* the gas-phase protolysis B(CH3)(NH2)2 + NH3 → B(NH2)3 + CH4: ωB97X-D3(BJ) activation entropy ΔS‡ at 298 K and 1 bar for the singlet pathway from isolated reactants -140.3 J/(mol K), zero-point energy of the singlet transition state relative to the separated reactants -6.4 kJ/mol
* gas-phase formation of Ga(NH2)3 and C2H6 from Ga(C2H5)(NH2)2 and NH3 by protonolysis: ωB97X-D3(BJ) activation entropy ΔS‡ at 298 K and 1 bar for the singlet pathway from isolated reactants -155.6 J/(mol K), zero-point energy of the singlet transition state relative to the separated reactants -3.9 kJ/mol
* reaction SiF4(g) + Si2Cl6(g) → SiCl3SiF3(g) + SiCl3F(g): ωB97X-D3(BJ) activation entropy ΔS‡ at 298 K and 1 bar for the singlet pathway from isolated reactants -169.8 J/(mol K), zero-point energy of the singlet transition state relative to the separated reactants 1.4 kJ/mol
* gas-phase ligand-exchange reaction AlH2Cl + SiH4 → AlH3 + SiH3Cl: ωB97X-D3(BJ) activation entropy ΔS‡ at 298 K and 1 bar for the singlet pathway from isolated reactants -130.2 J/(mol K), zero-point energy of the singlet transition state relative to the separated reactants 8.1 kJ/mol
* the gas-phase silylation Ni(tmeda)Cl2 + SiHCl3 → Ni(SiCl3)(tmeda)Cl + HCl, tmeda: tetramethylethylenediamine: ωB97X-D3(BJ) (ωB97X-V for some structures) ΔS‡(298 K, 1 bar) from separated reactants on the triplet surface -180.1 J/(mol K), ΔZPVE from separated reactants to the transition state on the triplet PES -9.0 kJ/mol
* gas-phase protolysis Co(EtCp)2 + CH3OH → Co(CH3O)(EtCp) + EtCpH, EtCpH: 1-ethylcyclopentadiene: ωB97X-D3(BJ) entropy of activation at 298 K and 1 bar, quartet pathway, referenced to the separated reactants -142.3 J/(mol K), ΔZPE‡ (quartet path, from separated reactants) -11.7 kJ/mol
* the gas-phase protolysis Rh(EtCp)(chd) + CH3OH → Rh(CH3O)(chd) + EtCpH, EtCpH: 1-ethylcyclopentadiene, chd: 1,3-cyclohexadiene: ωB97X-D3(BJ) activation entropy ΔS‡ at 298 K and 1 bar for the singlet pathway from isolated reactants -162.8 J/(mol K), zero-point energy of the singlet transition state relative to the separated reactants -8.5 kJ/mol
* gas-phase formation of Zr(CH3O)3Cl and HCl from Zr(CH3O)2Cl2 and CH3OH by protonolysis: ωB97X-D3(BJ) activation entropy ΔS‡ at 298 K and 1 bar for the singlet pathway from isolated reactants -164.2 J/(mol K), zero-point energy of the singlet transition state relative to the separated reactants -7.4 kJ/mol
* gas-phase oxidative addition NbHCp2 + NH3 → NbH2(NH2)Cp2: ωB97X-D3(BJ) ΔS‡(298 K, 1 bar) from separated reactants on the triplet surface -137.4 J/(mol K), ΔZPVE from separated reactants to the transition state on the triplet PES -8.6 kJ/mol
* gas-phase silylation Ni(EtCp)2 + SiH4 → Ni(EtCp)(SiH3) + EtCpH, EtCpH: 1-ethylcyclopentadiene: ωB97X-D3(BJ) ΔS‡(298 K, 1 bar) from separated reactants on the triplet surface -147.6 J/(mol K), ΔZPVE from separated reactants to the transition state on the triplet PES -1.9 kJ/mol
* VOCl3 + CH3 → VOCl2 + CH3Cl (abstraction, gas phase): ωB97X-D3(BJ) entropy of activation at 298 K and 1 bar (doublet pathway, from separated reactants) -112.4 J/(mol K), ZPE contribution to ΔH‡ relative to the separated reactants on the doublet surface 7.2 kJ/mol
* gas-phase formation of Ta(PH2)Cl4 and HCl from TaCl5 and PH3 by protonolysis: ωB97X-D3(BJ) activation entropy ΔS‡ at 298 K and 1 bar for the singlet pathway from isolated reactants -148.3 J/(mol K), zero-point energy of the singlet transition state relative to the separated reactants -1.2 kJ/mol
* gas-phase formation of W(NH2)4Br and HBr from W(NH2)3Br2 and NH3 by protonolysis: ωB97X-D3(BJ) entropy of activation at 298 K and 1 bar (doublet pathway, from separated reactants) -137.7 J/(mol K), ZPE contribution to ΔH‡ relative to the separated reactants on the doublet surface -7.6 kJ/mol
* the gas-phase reaction Hf(MeCp)2(CH3)2 + Si(O)(OSiH3)2 → Hf(OSi(OSiH3)2(cyclo[C(CH3)CHCHCHCH]))(MeCp)(CH3)2, second reactant: a molecular model of a silanone, which is an Si=O; surface modeled: silica: ωB97X-D3(BJ) activation entropy ΔS‡ at 298 K and 1 bar for the singlet pathway from isolated reactants -243.8 J/(mol K), zero-point energy of the singlet transition state relative to the separated reactants 12.4 kJ/mol
* gas-phase formation of InH3 and HF from InH2F and H2 by protonolysis: ωB97X-D3(BJ) activation entropy ΔS‡ at 298 K and 1 bar for the singlet pathway from isolated reactants -114.2 J/(mol K), zero-point energy of the singlet transition state relative to the separated reactants 9.7 kJ/mol
* gas-phase ligand-exchange reaction SiH(CH2CH3)(CH3)2 + Zn(C2H5)2 → SiH(CH2CH3)2(CH3) + Zn(C2H5)(CH3): ωB97X-D3(BJ) activation entropy ΔS‡ at 298 K and 1 bar for the singlet pathway from isolated reactants -215.1 J/(mol K), zero-point energy of the singlet transition state relative to the separated reactants 4.0 kJ/mol